ZrSiC2 (P3m1) by PET-OMat-S (machine-learned potential) -> volume 13.5 Å³/atom